With HSE06-D3(BJ)//r2SCAN+rVV10, we obtain for the etch step (*Ge)2(*SiCl)SiCl + Cl(g) → (*Ge)2SiCl2 + *SiCl• (Cl• breaking the Si-Si dimer bond; Ge in place of two of the site's Si neighbours) on Si(100)-(2×1) slab fully Cl-capped at the dimers, one Cl per dimer atom (A = 1.18 nm² per surface cell) (remark: this method missed its lab check on barriers; its electronic state is in doubt; other bonds change too; semilocal DFT tends to lower or remove radicals' barriers; the etchant has already bound at the start; the path was followed in a higher electronic state; the saddle may be that of another motion; without the halogen atom's spin-orbit coupling) a relative energy of the transition state, with the separated reactants as zero of -0.77 eV. Calculations on a complex of C on the O site and an O-site vacancy in m-hafnium oxide (charge -2, on the O site with 4 Hf at 2.14 to 2.25 Å, atom: Hf with 5 O at 2.08 to 2.23 Å and 1 C at 2.12 Å, 2.1 Å from the defect) with r2SCAN ΔSCF (remark: such values missed their lab check, which had only other elements; the frozen core may make Hf's shifts 10 to 20% too large) yield a ΔBE(Hf 4f) vs. defect-free bulk of -1.92 eV, a Hf 4f initial-state CLS vs. defect-free bulk of -1.31 eV and a final-state contribution to the Hf 4f core-level shift relative to the perfect crystal of -0.61 eV. Calculations on an O atom (neighbours Ga at 1.88 Å (which has 4 O), Zn at 2.00 Å (3 O), Zn at 2.10 Å (4 O), In at 2.18 Å (5 O); 2.97 Å from the defect) at an O vacancy (charge +2; the missing O was bonded to 1 In, 1 Ga and 2 Zn; nearest metals Zn at 2.2 Å, In at 2.5 Å, Ga at 2.7 Å, Zn at 3.0 Å and In at 3.5 Å) in non-crystalline InGaZnO4 formed by cooling at 3 kelvin per picosecond (1 eV smearing, energy calibration from the experimental ZnO peak position) with LAK with a full core hole on r2SCAN geometries (remark: not checked against measurements; a learned potential made the glass; includes a lasting rearrangement of the glass) yield a σ_peak (O K-edge absorption, 1st of 5 peaks) of 0.83 Mb, an O K-edge XAS peak cross-section (peak 2 of 5) of 1.03 Mb, a σ_peak (O K-edge XAS, peak 3 of 5) of 0.99 Mb, a photoabsorption cross-section σ at O K-edge peak 4 of 5 of 0.44 Mb and a photoabsorption cross-section σ at O K-edge peak 5 of 5 of 0.30 Mb. With transition-state theory on optB88-vdW//r2SCAN+rVV10, we obtain for the reaction C6H13S* + H2O → HexSH + OH* at a full inhibitor layer of hexanethiol (bound by HexSH → C6H13S* + ½ H2; 5.7 per nm²) on clean (0001) facet of Ru (lateral cell area 1.57 nm², under 10 Pa of gas) (remark: r2SCAN+rVV10 missed its lab check on layers' densities and losses) an Arrhenius activation energy for desorption of the gaseous product at 250 °C of 1.87 eV and a log10 k_des (k_des in s⁻¹) for the gaseous product at 250 °C of 1.3.